monoclinic Rb3AcTh2Te6 (space group C2/m, no. 12) was studied in r2SCAN+rVV10, where its N(EF) equals 0.59 per eV per atom.

TaMo2B4 (space group Immm) was studied in DFT (r2SCAN), where its ΔEf equals -0.6 eV/atom.

Within r2SCAN+rVV10, triclinic C11H13NO3S (space group P-1, no. 2) is found to have a mean atomic volume of 9 Å3/atom.

Within DFT (r2SCAN), orthorhombic Pd7Cu2Ag3 (space group Fmmm, no. 69) is found to have a ΔEf of 0.0 eV/atom.

Within DFT (r2SCAN), cubic RhPtAgIn (space group F-43m, no. 216) is found to have a DOS at EF with SOC of 0.20 per eV per atom.

hexagonal Sr3Co(CN)3 (space group P63/m, no. 176) was studied in DFT (r2SCAN), where its B0 equals 66 GPa.

tetragonal Hf4Fe3Ru (space group P4/mmm, no. 123) was studied in DFT (r2SCAN) (remark: metallic, and in good metals electrons carry most of the heat), where its Pugh's ductility index (B/G) equals 1.88, its vl equals 4.74 km s⁻¹, its speed of sound (transverse waves) equals 2.65 km s⁻¹, its Debye-averaged speed of sound equals 2.95 km s⁻¹, its θD equals 349 K and its minimum lattice thermal conductivity equals 0.89 W/m·K.

Within DFT (r2SCAN), tetragonal Ta5Ga3 (space group I4/mcm, no. 140) is found to have a CIELAB lightness L* of 76, an a* value of 2, a yellowness (b*) of -1 and a CIELAB chroma C* of 3.

Within DFT (r2SCAN), VNi2Ru (space group I-4m2) is found to have a plasma frequency of 4.33 eV, an rms Fermi velocity ⟨v_F²⟩^(1/2) of 2.97 ×10⁵ m/s, a ρ0λ product of 8.79 ×10⁻¹⁶ Ω m² and a transport spin polarisation of -10 %.

monoclinic ScZr3P4 (space group P2/c, no. 13) was studied in DFT (r2SCAN), where its modulus of rigidity (G) equals 80.9 GPa, its Young's modulus (Y) equals 202 GPa, its ν equals 0.25, its crystallographic density Dx equals 4.96 g/cm³, its bulk modulus equals 132 GPa and its universal anisotropy equals 1.0.

Within DFT (r2SCAN), Rb2Mo(O2)4 (space group P21/c) is found to have an average Rb Bader charge of 0.91 e, an average Mo Bader charge of 2.74 e and an average O Bader charge of -0.57 e.

Within DFT (r2SCAN), tetragonal BaPdGe2Si (space group I4mm, no. 107) is found to have an elastic stiffness C11 of 126 GPa, an elastic stiffness C12 of 57.9 GPa, an elastic stiffness C13 of 56.4 GPa, an elastic stiffness C33 of 127 GPa, an elastic stiffness C44 of 50.0 GPa and an elastic stiffness C66 of 42.7 GPa.

Within DFT (r2SCAN), orthorhombic TiRuAs (space group Ima2, no. 46) (remark: metallic, and in good metals electrons carry most of the heat) is found to have a Pugh's ductility index (B/G) of 2.63, a vl of 6.01 km s⁻¹, a speed of sound (transverse waves) of 3.02 km s⁻¹, a Debye-averaged speed of sound of 3.39 km s⁻¹, a θD of 410 K and a minimum lattice thermal conductivity of 1.1 W/m·K.

Within r2SCAN with spin–orbit coupling, trigonal Cs3Pb2MgBr9 (space group P-3m1, no. 164) is found to have a magnitude of the valence-band spin splitting of 0.00 meV, a valence-band spin-splitting constant of 0.00 eV Å, a CB spin splitting of 0.00 meV and a k-linear conduction-band spin-splitting coefficient of 0.00 eV Å.

monoclinic Sc2MnSi2 (space group C2/m, no. 12) was studied in DFT (r2SCAN), where its elastic stiffness C44 equals 82.9 GPa, its elastic stiffness C55 equals 74.7 GPa, its elastic stiffness C66 equals 92.5 GPa, its elastic stiffness C15 equals -4.6 GPa, its elastic stiffness C25 equals -3.1 GPa and its elastic stiffness C35 equals 7.1 GPa.

Within GW (G0W0 from r2SCAN), Hf2O(PO4)2 (space group Cmce) is found to have a computed direct gap Eg^dir of 8.08 eV, a quasiparticle residue at the top of the valence band of 0.79, a quasiparticle renormalization factor Z at the CBM of 0.83, a computed band gap including spin-orbit coupling of 7.84 eV and a computed direct gap Eg,dir with spin-orbit coupling included of 8.04 eV.